First-principles data

ωB97X-D3(BJ) predicts that the reactant complex of the gas-phase abstraction Sc(Me-amd)Cp2 + CH3 → Sc(CH3NC(CH3)NCH2)Cp2 + CH4 (doublet; Me-amd: N,N'-dimethylacetamidinate) has a distance between the C and H atoms whose bond is broken in the reaction of 1.11 angstrom, a Mayer bond order (MBO) of the C–H bond cleaved during the reaction of 0.94, a C-H bond distance (bond that forms during the reaction) of 3.45 angstrom and a Mayer bond order of the new C–H bond made by the reaction of 0.00.